| crystal | symmetry | method | result |
|---|---|---|---|
| Sr2Si3Al | P-6m2 | DFT-HSE06 | E_f -0.35 eV/atom |
| VWC | #164 | DFT-PBEsol | density of states N(E) averaged over approximately EF ± 0.2 eV 0.459 states/eV per atom; modulus of rigidity (Hill average) 161.7 GPa; isotropic Young's modulus in the Voigt–Reuss–Hill (VRH) scheme 405.9 GPa; elastic constant C11 539.5 GPa; elastic constant C12 129.3 GPa; elastic constant C13 163.9 GPa |